r2SCAN ΔSCF on r2SCAN+rVV10 geometries run on amorphous HfO2 with a surface fluorine density of 6.7 nm⁻², P atom (bonded to 3 H, and to Hf of the surface) of intact adsorbed PH3, coverage 0.84 per nm² (remark: its lab check passed, but had no case like this; one small patch, and a learned potential made the glass; the surface is metastable, as it has a lower form; a bond of the surface opens) finished: P 2p3/2 core ionization energy (relative to the vacuum level of the surface with no adsorbate, calibrated using one experimental peak) = 137.28 eV
HSE06 ΔSCF on r2SCAN geometries run on 4H-silicon carbide [P63mc], interstitial Rh atom, 4H polytype, charge +3, atom: C with 4 Si at 1.92 to 2.00 Å and 1 Rh at 2.20 Å, 2.2 Å from the defect (remark: such values missed their lab check) finished: C 1s core-level shift relative to the same site in the perfect crystal = 2.19 eV, C 1s core-level binding energy shift relative to the average over C sites in the perfect crystal = 2.22 eV
rev-vdW-DF2 run on RuCl4* dissociation into RuCl3* and Cl* on Al-terminated RuAl(100) with 16.7 preadsorbed H atoms per nm², 1.07 nm² cell (remark: the layer rearranges into a higher form than its reference, and a lower one may exist) finished: Ru-Cl bond length in the transition state (breaking bond) = 3.11 Å, TS imaginary mode frequency with a frozen slab (absolute value) = 125 1/cm, net atomic Bader charges summed over the adsorbate in the transition state = -2.70 e, ΔE_ZPE‡ for the forward reaction = -0.01 eV
PBEsol ΔSCF on r2SCAN+rVV10 geometries run on adsorbate-free Cu(111), Ta atom (in Cl4Ta; bonded to 4 Cl, and to 4 Cu of the surface) of the adsorbed product of the step TaCl5 → TaCl4* + Cl*, coverage 1.14 per nm² (remark: its lab check passed, but had no case like this; its calibration, in a metal, may not carry over; the product may have lower forms; less sure for a transition metal in a compound) finished: binding energy of the Ta 4f7/2 photoemission line (zero at the Fermi level, calibrated using one measured line) = 24.12 eV
HSE06 run on carbon [Fd-3m], pair made of a substitutional Be dopant and a substitutional Be dopant, charge 0, spin 1, about C3v symmetry, nucleus: C with 3 C at 1.50 to 1.57 Å and 1 Be at 1.60 Å, 2.99 Å from the atom with the most spin, mean of 3 alike finished: principal ¹³C hyperfine coupling constant of smallest magnitude = 6.24 MHz, ¹³C hyperfine tensor eigenvalue with the second-largest absolute value = 6.27 MHz, A(¹³C) principal value (largest in magnitude) = 20.5 MHz, core-polarization contribution to the ¹³C isotropic hyperfine coupling constant = -5.40 MHz
PBEsol ΔSCF on r2SCAN+rVV10 geometries run on GaN(10-10) with one OH on each surface Ga atom and one H on each surface N atom, N atom (in C8H25HfN4; bonded to 2 C and Hf; one of 3 alike) of reacted Hf(NMe2)4 (split into C6H18HfN3 (on O) and C2H7N (with H from the slab, with no bond to the surface)), coverage 1.01 per nm² (remark: its lab check passed, but had no case like this; other products may be lower) finished: N 1s core ionization energy (relative to the vacuum level of the surface with no adsorbate, calibrated using one experimental peak) = 401.71 eV, XPS chemical shift of N 1s from the substrate component = -0.62 eV
ωB97M-V/SMD//B3LYP-D4 run on aqueous-phase scission of the aluminum–phosphorus bond in AlCl2(H2O)-PH2 (a molecular model for AlP) by HBr, 3 further explicit waters, etchant at 1 mol/L, its parts already together, a path on which the metal first binds the new group (remark: this method missed its lab check; includes the metal's uptake of water; the metal may hold too few waters) finished: electronic complexation energy (reactant complex minus separated reactants) = -48.3 kJ mol⁻¹, ΔE_TS1 for H transfer vs. separated reactants = -17.8 kJ mol⁻¹, electronic energy of the first intermediate relative to the separated reactants (with the bond whole and no new group other than water on the metal) = -150.0 kJ/mol, TS2 electronic energy referenced to the free reactants (Al-Br bond-forming step) = -109.6 kJ mol⁻¹, IM2 electronic energy vs. isolated reactants (non-water ligand added to metal, target bond unbroken) = -122.8 kJ mol⁻¹, E_elec(TS3, Al–P cleavage) − ΣE_elec(isolated reactants) = -117.1 kJ mol⁻¹
HSE06 on r2SCAN+rVV10 geometries run on 6L MoS2 stack with AbA BcB CaC BcB CaC BcB stacking, sites lettered from the bottom, anions in capitals (remark: not checked against measurements) finished: energy of the valence band top at the Gamma point measured from the vacuum level above = -5.715 eV, contribution of layer 1 from the bottom to the valence band maximum = 2 %, contribution of layer 2 from the bottom to the valence band maximum = 14 %, contribution of layer 3 from the bottom to the valence band maximum = 31 %, contribution of layer 4 from the bottom to the valence band maximum = 30 %, contribution of layer 5 from the bottom to the valence band maximum = 19 %
r2SCAN run on ruthenium [Fm-3m], under a constant hydrostatic pressure of 4 GPa, in tension along [100], other stresses relaxed, stress and strain counted from the hydrostatic state finished: dilatation at 1% applied strain in tension = 0.3 %, dilatation at 2.5% applied strain in tension = 0.9 %, dilatation at 5% applied strain in tension = 1.9 %
r2SCAN+rVV10 run on orthorhombic antimony triselenide, substitutional Re on the Sb site, on the 4c site with 5 Se neighbours at a mean 2.84 Å (remark: this charge state isn't settled) finished: d_min(Re–Se), q = +4 = 2.26 Å, distance of the Re atom from the lattice site, charge +4 = 0.74 Å, d_min(Re–Se), q = +3 = 2.26 Å, distance of the Re atom from the lattice site, charge +3 = 0.80 Å, d_min(Re–Se), q = +1 = 2.37 Å, distance of the Re atom from the lattice site, charge +1 = 0.43 Å
r2SCAN ΔSCF on r2SCAN+rVV10 geometries run on hydroxylated hexagonal La2O3(0001) surface at a coverage of 10.0 OH nm⁻², N atom (in C4H12N2Ti; bonded to 2 C and Ti; accepting an H bond from O; one of 2 alike) of the adsorbed product of the step O-H* + O-Ti(NMe2)3* → (O)2Ti(NMe2)2* + HNMe2 (earlier: Ti(NMe2)4 binds at O-H and loses NMe2 as HNMe2), coverage 0.83 per nm² (remark: not checked against measurements; one of several forms of this termination; the surface is metastable, as it has a lower form; the product may have lower forms) finished: initial-state part of the N 1s shift (relative to N bonded to 2 C and Ti in gaseous Ti(NMe2)4) = -0.59 eV
PBEsol run on diffusion of the pair of substitutional Cl and a vacancy on Si sites along the coherent interface of C54 TiSi2(001) with O-terminated α-quartz SiO2(0001), matched at 1:1 surface cells, rotated by 0.1°, SiO2 strained by -2.9% and -3.4%, with a the shortest axis and c the longest (remark: the same calculation in r2SCAN missed its lab check; an idealized interface) finished: ΔE_m ([110]) = 2.38 eV, migration energy barrier for the in-plane direction perpendicular to [110] = 2.38 eV, lowest-direction migration energy relative to bulk = 1.19 eV, migration barrier in the easiest direction minus the bulk's, plus the segregation energy = -2.28 eV
DD-PBE0 on HSE06 geometries run on tetragonal germania, substitutional Ag on the Ge site, charge 0, spin 1/2, about D2h symmetry, nucleus: Ge with 6 O at 1.86 to 1.92 Å, 2.92 Å from the atom with the most spin, mean of 2 alike finished: ⁷³Ge NQCC (eQV_zz/h) = -21.9 MHz, spin density integrated over the atom's Voronoi cell = 0.000 electrons
r2SCAN-D4//ωB97X-D3(BJ) run on the gas-phase protolysis Nb(CH3)3Cl2 + HI → Nb(CH3)2Cl2I + CH4 (remark: the same calculation in ωB97M-V missed its lab check on activation energies) finished: ΔH‡(298 K) relative to separated reactants on the singlet surface = 21.4 kJ mol⁻¹
r2SCAN+rVV10 run on a-Ta2O5 (4.7 OH/nm²), etch step *Ta + *OH + HF(g) + NH3(g) → *Ta-F + H2O(g) + NH3(g) (HF turning OH into H2O, with NH3 as the proton's relay), at a site with one Ta that starts bonded to O at 1.88, O at 1.89, O at 1.90, O at 1.91 and O at 2.05 Å, 1.27 nm² cell (remark: one patch of a glass that a learned potential made; the surface is metastable, as it has a lower form) finished: E_HOMO (slab, before reaction, vs. vacuum) = -6.64 eV, vacuum-aligned LUMO level of the starting slab = -2.91 eV, highest occupied eigenvalue of the reacted slab, referenced to the vacuum level, with no gas-phase products present = -7.05 eV, lowest unoccupied energy level of the slab relative to vacuum after the reaction step and removal of any gaseous product = -3.33 eV
RPBE run on single Pd atom adsorbed at a close-packed step of Ir(100) (remark: the same calculation in r2SCAN+rVV10 missed its lab check on barriers) finished: upper-terrace diffusion barrier (hopping) = 0.753 eV, edge-diffusion activation barrier at the lower step edge (hop mechanism) = 0.501 eV, activation energy for hopping down over the step edge, starting at the upper edge = 0.912 eV, excess energy of the hop-down transition state over the terrace-hop transition state = 0.110 eV